Crystal  Space group  Case  Method  Remark  Formation energy at the VBM for charge state +3 [eV]  Formation energy at the VBM for charge state +2 [eV]  Formation energy at the VBM for charge state +1 [eV]  Formation energy at the VBM for charge state 0 [eV]  Formation energy at the VBM for charge state -1 [eV]  Formation energy at the VBM for charge state -2 [eV]
tetragonal AgAlSiSe4  I-4, no. 82  missing silicon atom (VSi), defect formation energy minimized over growth conditions  r²SCAN+rVV10 with HSE06 band edges  further charges may be stable  1.78  1.04  1.78  2.54  3.76  5.50